Formula; System; Functional; Remark; Result
gaseous HfCl4(OMe2)⁺; doublet, cation of: tetrachloro(dimethyl ether)hafnium; ωB97X-D3(BJ); -; "highest Hirshfeld spin population among the chlorine atoms 0.53; Hirshfeld spin population on the dimethyl ether ligand 0.00"
elementary step NH2* + * → NH* + H* on RuAl(100) with Al termination; -; r²SCAN+rVV10//rev-vdW-DF2; the same calculation in rev-vdW-DF2 missed its lab check; transition-state energy relative to the adsorbed reactant 1.58 eV
aqueous-phase oxidation of GaCl2(H2O)-AsH2 (a model cluster for GaAs) with Br2 at the Ga-As bond; 3 more waters included explicitly, 1 mol dm⁻³ etchant, oxidation proceeds stepwise; PBE0-D3(BJ)/SMD//B3LYP-D4; "this method missed its lab check; includes the metal's uptake of water; the metal may hold too few waters"; Gibbs energy ΔG of the post-reactive complex relative to the reactants at infinite separation (25 °C) -198.4 kJ mol⁻¹
wurtzite Al0.75Y0.25N(0001) capacitor with short-circuited Cu(111) electrodes; 8 cation layers thick, ordered alloy with zigzag minority-cation chains, fcc Cu strained to match the film, abrupt interfaces, single domain, layers numbered from the interface the polarization points away from; r²SCAN+rVV10; not checked against measurements; "out-of-plane polar displacement of cations relative to anions in cation layer 1 0.57 Å; out-of-plane polar displacement of cations relative to anions in cation layer 2 0.57 Å; out-of-plane polar displacement of cations relative to anions in cation layer 3 0.57 Å; out-of-plane polar displacement of cations relative to anions in cation layer 4 0.57 Å; out-of-plane polar displacement of cations relative to anions in cation layer 5 0.57 Å; out-of-plane polar displacement of cations relative to anions in cation layer 6 0.57 Å"